| Formula | Symmetry | Case | Functional | Theoretical bandgap [eV] |
|---|---|---|---|---|
| ScTa3Fe8 | #156 | FM spin arrangement | WC | 0.0 |